Simulation summary

With r2SCAN, we obtain for Zr2AuC in Cmcm a lattice constant a of 3.277 Å, a lattice constant b of 17.31 Å, a lattice constant c of 4.697 Å, a density of 9.758 g/cm³, a mean distance to the nearest neighbour of 2.423 Å and a shortest distance between two atoms of 2.294 Å.

Calculations on Cd_Mg in MgMnSn in P4/nmm (1-in-8 replacement) with GAM (remark: doubtful: it includes the strain energy of another functional's geometry) yield a substitution energy of 0.1 eV.

With HSE06, we obtain for a Ca2GeP2(100) slab in Cmc2_1 (d_slab = 3.8 Å) an ionization potential of 3.2 eV.

Calculations on Ti_Pt^{0} in Ti3PtSi4 in Pm (32-site supercell) with HSE06 yield a density of states within about 0.4 eV of the Fermi level of 0.405 states/eV per atom.

Calculations on Au substituting for Ti in Ruddlesden–Popper Sr3Ti2O7 in I4/mmm (1 in 8) with r2SCAN (remark: doubtful) yield a substitution energy of 11.4 eV.

Calculations on LiLa2FeO6 in R-3 with HSE06 (remark: not the ground state) yield a computed widest gap near the Fermi level of 2.593 eV, a computed gap between filled and empty levels of 2.593 eV and a largest spin moment on one atom of 2.738 μB.

With r2SCAN, we obtain for V2MoMn in Pmma a lattice constant a of 4.193 Å, a lattice constant b of 2.959 Å, a lattice constant c of 8.393 Å, a density of 8.061 g/cm³, a mean distance to the nearest neighbour of 2.495 Å and a mean distance from Mn to its 14 nearest neighbours of 2.703 Å.

With BLYP, we obtain for a LaZn2GaGe(100) slab in Imm2 (d_slab = 8.5 Å) a work function of 3.2 eV.

Calculations on PbSnSTe in P2_1/m with HSE06 yield a formation energy of -0.4 eV/atom.

With HSE06, we obtain for Mg3CdS2Se2 in Cmm2 a lattice constant a of 8.268 Å, a lattice constant b of 8.286 Å and a lattice constant c of 5.847 Å.

Calculations on V4MoRh5 in P4/mmm with MGGAC yield a density of states within about 0.4 eV of the Fermi level of 0.974 states/eV per atom.

With HSE06+D3(BJ), we obtain for Va_W^{0} (next to 3 Se and 3 Te) in W2SSe2Te in P3m1 (24-site supercell) a largest spin moment on one atom of 0.000 μB.

With r2SCAN, we obtain for Li_Pt in half-Heusler TiPtGe (1-in-8 replacement) a net spin moment of the cell of 1 μB and a largest spin moment on one atom of 0.135 μB.

With PBEsol, we obtain for a GaAl2BN4(100) slab in I-4 (d_slab = 8.5 Å) (remark: doubtful: a missing or small moment may come from starting with too little spin, or none) a work function of 5.8 eV.

Calculations on Nb_Al (site 3 of 3) in Al4CO4 in Cmc2_1 (with 6.25% niobium) with TM yield a net spin moment of the cell of 2.001 μB.

With r²SCAN+D3(BJ)-ATM, we obtain for a neutral K vacancy in KAsS3 in P21 (30-atom cell, from the pure elements) a formation energy of 4.0 eV.

With MACE-MPA-0 (machine-learned potential), we obtain for La2Cu2O5 in Pbam a formation energy of -2.3 eV/atom.

With PBEsol, we obtain for the (10-10) surface of ZrNbAlC in P-3m1 (8.3 Å film) a surface energy of 2.6 J/m2.

With PBEsol+D3, we obtain for a La3AuS6(110) slab in P-1 (d_slab = 3.6 Å) (remark: doubtful: it includes the strain energy of another functional's geometry) a surface energy of 0.7 J/m2.

With r2SCAN, we obtain for Zn2PBr in P-4m2 a lattice constant a of 4.053 Å and a lattice constant c of 5.655 Å.

With r2SCAN, we obtain for Cd substituting for Ca in SrCa2Zn2 in P4/mbm (6.25% Cd) a density of states within about 0.4 eV of the Fermi level of 0.707 states/eV per atom.

Calculations on a CdZn4S2Te3(010) slab in Cm (d_slab = 8.3 Å) with r²SCAN+D3(BJ)-ATM yield a surface energy of 0.4 J/m2.

Calculations on a thin (010)-oriented layer of PtCoGe (around 9 Å in thickness, indices relative to the ordered structure's axes) with MS-PBEl yield a density of states within about 0.2 eV of the Fermi level of 0.778 states/eV per atom.

Calculations on Mg_Cu in T′-La2CuO4 (1-in-5 replacement) with vdW-DF yield a density of states within about 0.4 eV of the Fermi level of 0.105 states/eV per atom.

Calculations on a Mg4AuZn3(10-10) slab in R-3m (d_slab = 4.0 Å) with BEEF-vdW (remark: doubtful) yield a density of states within about 0.2 eV of the Fermi level of 0.419 states/eV per atom.

With PBEsol, we obtain for a neutral W vacancy in WPt6Ag in P4/mmm (32-atom cell) a density of states within about 0.4 eV of the Fermi level of 0.804 states/eV per atom.

Calculations on SrBiO2Cl in P2_1/m with PBEsol yield a hole mass (harmonic mean over directions) of 1.564 m_e, a shear modulus (Hill average) of 17.31 GPa, a Young's modulus (Hill average) of 45.47 GPa, a Poisson's ratio (Hill average) of 0.313 and a longitudinal speed of sound in a polycrystal of 3.358 km/s.

With r2SCAN, we obtain for a MgSc2O(11-20) slab in R3m (d_slab = 8.0 Å) a surface energy of 1.2 J/m2.

Calculations on Co_Zn^{0} (next to 8 Ti and 6 Zn) in Ti4CoZn3 in P4/mmm (vs. pure elements, 32 atoms/cell) with LDA (remark: doubtful: it includes the strain energy of another functional's geometry) yield a formation energy of 0.1 eV.

With HSE06, we obtain for Ti5AlPb2 in I4/mcm a computed band gap of 0.0 eV.

With PBEsol, we obtain for K2H6CoP2O8 in C2/m (remark: doubtful) a computed widest gap near the Fermi level of 1.067 eV.

Calculations on Hg substituting for Zn in Cd2ZnSSe2 in P3m1 (1 in 4) with HSE06 yield a computed widest gap near the Fermi level of 1.589 eV and a computed gap between filled and empty levels of 1.589 eV.